1. Sr2LuBiO6 in P21/c, (010) surface, 11.9 Å film: r2SCAN+D4 ionization potential 5.76 eV
2. CuC3NH4I in P-1, sheet, 2 layers: HSE06+D3 calculated E$_g$ 2.03 eV
3. (11$\bar{2}$0)-oriented Hf$_4$SnC$_2$Se surface in P$\bar{6}$m2, 8.4 Å slab: r2SCAN+SOC calculated E$_g$ 0.00 eV
4. RuIr4 in R-3m, (10-11) surface, 9.3 Å film: DFT-LDA work function φ 5.32 eV
5. CaGe$_2$As$_2$ in R$\bar{3}$m, 2D form, 3-layer-thick film: HSE06 hybrid DFT (remark: doubtful: the gap is so narrow that the bands may be crossed or inverted) calculated smallest valence-to-conduction band gap at the same k-point 0.285 eV
6. (110)-oriented Ra$_2$SrPtO$_6$ surface in Fm$\bar{3}$m, 6.1 Å slab: r2SCAN meta-GGA average nearest-neighbor distance 2.144 Å, distance between the top and bottom atomic planes of the slab 5.029 Å, shortest interatomic contact 1.875 Å
7. K2NaIrCl6 in I4/m, S substituting for Cl (2-fold site), 1 in 18: r2SCAN meta-GGA ΔE$_{sub}$ 2.12 eV
8. Pd$_2$AuIn$_2$ in P4/mbm: GGA-PBEsol near-Fermi-level density of states (DOS, window half-width ≈ 0.2 eV) 0.319 states/eV per atom
9. (110)-oriented Sn surface in Pa$\bar{3}$, 8.5 Å slab: GGA-PBEsol calculated E$_g$ 0.00 eV; vs experimental value: bulk Sn (α, Fd-3m): band gap 0.0 eV (0 K)
10. (101)-oriented Nb$_4$MoGe$_3$ surface in I4/mcm, 4.5 Å slab: HSE06 hybrid DFT work function φ 4.40 eV
11. B3NPAs in Cm, (010) surface, 7.4 Å film: HSE06 hybrid DFT (remark: doubtful: it includes the strain energy of another functional's geometry) specific surface energy -0.09 J/m²
12. Ru$_4$IrNi$_2$ in P3m1, Pt$_{Ru}$ defect (site 5 of 8), 4.17% Pt doping: DFT-LDA near-Fermi-level density of states (DOS, window half-width ≈ 0.4 eV) 1.173 states/eV per atom